Simulation summary

When an N atom (bonded to 2 C and Hf) of intact adsorbed Hf(NEtMe)4 on hydroxylated monoclinic HfO<sub>2</sub> (-111) facet with 2.3 terminal OH and 2.3 μ-OH groups per nm² (surface coverage 0.76 nm⁻²) is calculated with HSE06 ΔSCF on r2SCAN+rVV10 geometries (remark: not checked against measurements), the N 1s core-level shift relative to N bonded to 2 C and one Hf in gas-phase Hf(NEtMe)4 is -0.48 eV.
We ran PBEsol ΔSCF on r2SCAN+rVV10 geometries on an N atom (bonded to 2 C and Si, and to Ti of the surface; one of 2 alike) of intact adsorbed SiH(NMe2)3 on bare (100) face of TiN (surface coverage 0.86 nm⁻²) (remark: not checked against measurements; the hole is probably overscreened in this small cell) and found that its ΔBE(N 1s) vs. N bonded to 2 C and Si in SiH(NMe2)3(g) (adsorbate-free surface work function added) is -1.46 eV.
When an N atom (bonded to O, and to 3 Ru of the surface) of intact adsorbed NO on bare Ru(0001) surface (surface coverage 0.99 nm⁻²) is calculated with r2SCAN ΔSCF on r2SCAN+rVV10 geometries (remark: not checked against measurements), the N 1s chemical shift from nitrogen bonded to 3 H in the free NH<sub>3</sub> molecule, vacuum-referenced by adding the adsorbate-free surface's work function is -0.69 eV, the initial-state N 1s CLS vs N bonded to 3 H in NH<sub>3</sub>(g), after adding Φ of the adsorbate-free surface is 4.81 eV and the screening contribution to the N 1s binding energy shift with respect to N bound to 3 H in gaseous NH<sub>3</sub>, with the work function of the adsorbate-free surface added is -5.50 eV.
We ran PBEsol ΔSCF on r2SCAN+rVV10 geometries on an N atom (bonded to N, and to Co of the surface) of intact adsorbed N2 on pristine CoSi<sub>2</sub>(111) terminated by a complete Si–Co–Si triple layer (surface coverage 0.91 nm⁻²) (remark: not checked against measurements) and found that its N 1s XPS chemical shift referenced to N bonded to N in gas-phase N<sub>2</sub>, with the work function of the surface without adsorbate added is -4.22 eV.
We ran HSE06 ΔSCF on an N atom (bonded to 3 Si at 1.73 to 1.77 Å; 3.2 Å from the defect's centre; 5.2 Å into the amorphous Si3N4 from the interface) at a Si dangling bond (backed by three N) (charge -1; 5.4 Å into the amorphous Si3N4 from the interface) in a stack of SiO<sub>2</sub>/Si<sub>3</sub>N<sub>4</sub> stack (structure 2) (remark: atoms' shifts narrowly missed their lab check; one small model of the interface; the defect has rebonded away from its first site) and found that its ΔBE(N 1s) vs. the interior mean of defect-free amorphous Si<sub>3</sub>N<sub>4</sub> is 0.17 eV.
We ran r2SCAN ΔSCF on Os on Al's site in wurtzite AlN (space group P63mc) (charge +1, atom: N with 3 Al at 1.91 Å and 1 Os at 1.96 Å, 2.0 Å from the defect) (remark: such values missed their lab check) and found that its N 1s core-level shift relative to the perfect crystal is 1.08 eV, its initial-state contribution to the N 1s core-level shift relative to the perfect crystal is 1.54 eV and its core-hole screening component of the nitrogen 1s XPS chemical shift vs. the defect-free crystal is -0.46 eV.
When an N atom (in C6H18HfN3; bonded to 2 C and Hf, and to Al of the surface) of the adsorbed product of the step Hf(NMe2)4 → Hf(NMe2)3* + NMe2* on bare Al(111) (coverage 0.91 per nm²) is calculated with RPBE ΔSCF on r2SCAN+rVV10 geometries (remark: not checked against measurements; the product may have lower forms), the N 1s XPS chemical shift vs. N bonded to 2 C and Hf in tetrakis(dimethylamido)hafnium vapor with the work function of the adsorbate-free surface added is 0.09 eV.
We ran HSE06 ΔSCF on an N atom (bonded to 3 Si at 1.61 to 1.73 Å; 3.4 Å from the defect's centre; 5.6 Å into the amorphous Si3N4 from the interface at the N face (000-1) of Al0.25Ga0.75N) at an N vacancy (charge 0; spin moment 1 μB; 3.4 Å into the amorphous Si3N4 from the interface at the metal face (0001) of Al0.25Ga0.75N) in a stack of Si<sub>3</sub>N<sub>4</sub>/Al<sub>0.25</sub>Ga<sub>0.75</sub>N (polar faces) (remark: atoms' shifts narrowly missed their lab check; one small model of the interface; the mean of any spin-split line; includes this model's interface dipole) and found that its N 1s CLS vs. the mean BE in the defect-free Al<sub>0.25</sub>Ga<sub>0.75</sub>N interior is -0.17 eV.
When an N atom (bonded to 2 Ta at 1.98 to 2.04 Å and 1 Hf at 2.08 Å; 1.2 Å from the defect's centre; 1.5 Å into the amorphous HfO2 from the electrode's outer plane) at an O vacancy (2.0 Å into the amorphous HfO2 from the electrode's outer plane) in a stack of amorphous HfO2 between TaN(001) electrodes with 4.8 more O per nm² is calculated with LAK ΔSCF on r2SCAN geometries (remark: atoms' shifts narrowly missed their lab check; one small model of the interface; the stack has a lower, rebuilt form; includes a wider rearrangement of the stack; atoms move off their sites; a lower structure may be missing), the N 1s core-level shift relative to the same atom in the defect-free structure is -1.20 eV.
When Si on C's site next to interstitial N in 4H-SiC (space group P63mc) (4H polytype, charge +1, on the C site with 4 Si at 1.88 to 1.90 Å, atom: N with 3 Si at 1.68 to 1.69 Å, part of the defect) is calculated with PBEsol ΔSCF on r2SCAN geometries (remark: such values missed their lab check), the ΔE<sub>B</sub>(N 1s) relative to N_C (q = +1) is -2.32 eV.
When an N atom (in a molecule with no bond to the surface; bonded to 2 C and Si; accepting an H bond from O) of intact adsorbed SiH(NMe2)3 on α-cristobalite SiO2(101) with 4.9 single silanols per nm² (coverage 0.61 per nm²) is calculated with r2SCAN ΔSCF on r2SCAN+rVV10 geometries (remark: not checked against measurements), the N 1s XPS chemical shift vs. gas-phase SiH[N(CH3)2]3 (N bonded to 2 C and Si) is 0.36 eV, the ΔBE_initial(N 1s) vs. N bonded to 2 C and Si in SiH(NMe2)3(g) is 1.07 eV and the final-state (screening) part of the N 1s shift (relative to N bonded to 2 C and Si in gaseous SiH(NMe2)3) is -0.71 eV.
We ran r2SCAN ΔSCF on r2SCAN+rVV10 geometries on an N atom (bonded to 2 C and Ti, and to Ru of the surface; one of 2 alike) of intact adsorbed Ti(NMe2)4 on bare (110) face of RuAl (surface coverage 1.00 nm⁻²) (remark: not checked against measurements) and found that its N 1s core-level shift (CLS) from N bonded to 2 C and one Ti in an isolated TDMAT molecule, referred to the vacuum level by adding the adsorbate-free slab's work function is 0.41 eV, its initial-state part of the N 1s shift (relative to N bonded to 2 C and Ti in gaseous Ti(NMe2)4, after adding the adsorbate-free surface's work function) is 2.53 eV and its final-state (screening) part of the N 1s shift (relative to N bonded to 2 C and Ti in gaseous Ti(NMe2)4, after adding the adsorbate-free surface's work function) is -2.12 eV.
When an N atom (bonded to 2 Si and 2 Ni of the surface) of adsorbed atomic N on pristine (010) facet of Pnma NiSi (smallest lattice constant b) (surface coverage 0.89 nm⁻²) is calculated with RPBE ΔSCF on r2SCAN+rVV10 geometries (remark: not checked against measurements; the thin slab distorts; the surface is metastable, as it has a lower form), the N 1s chemical shift from nitrogen bonded to 3 H in the free NH<sub>3</sub> molecule, vacuum-referenced by adding the adsorbate-free surface's work function is -4.32 eV.
We ran HSE06 ΔSCF on r2SCAN+rVV10 geometries on an N atom (in C6H18N3Ti; bonded to 2 C and Ti; one of 3 alike) of the adsorbed product of the step O-H* + Ti(NMe2)4 → O-Ti(NMe2)3* + HNMe2 on hydroxylated anatase TiO2(001), with 4.7 terminal OH per nm² (coverage 0.78 per nm²) (remark: not checked against measurements; the real surface's full reconstruction is left out; the product may have lower forms) and found that its N 1s binding energy shift relative to N bonded to 2 C and Ti in gas-phase TDMAT is 0.22 eV.
We ran r2SCAN ΔSCF on r2SCAN+rVV10 geometries on an N atom (in C6H18HfN3; bonded to 2 C and Hf, and to Mo of the surface; one of 2 alike) of the adsorbed product of the step Hf(NMe2)4 → Hf(NMe2)3* + NMe2* on bare Mo(110) surface (surface coverage 0.89 nm⁻²) (remark: not checked against measurements; the product may have lower forms) and found that its N 1s XPS chemical shift vs. N bonded to 2 C and Hf in tetrakis(dimethylamido)hafnium vapor with the work function of the adsorbate-free surface added is 0.34 eV, its initial-state N 1s CLS (ref.: N bonded to 2 C and Hf in gas-phase TDMAHf, work function Φ of the adsorbate-free surface added) is 2.56 eV and its final-state (screening) part of the N 1s shift (relative to N bonded to 2 C and Hf in gaseous Hf(NMe2)4, after adding the adsorbate-free surface's work function) is -2.22 eV.
When the F-N pair (F<sub>O</sub>–N<sub>O</sub>) in rutile SnO<sub>2</sub> (space group No. 136) (charge 0, atom: N with 3 Sn at 2.00 to 2.03 Å, part of the defect) is calculated with PBEsol ΔSCF on r2SCAN geometries (remark: such values missed their lab check), the ΔE<sub>B</sub>(N 1s) relative to N_O (q = -1) is 0.74 eV.